{"compound": "RbTlAu2I4", "space_group": "I222", "method": "GAM", "remark": "doubtful", "mean electron effective mass [m_e]": 0.95}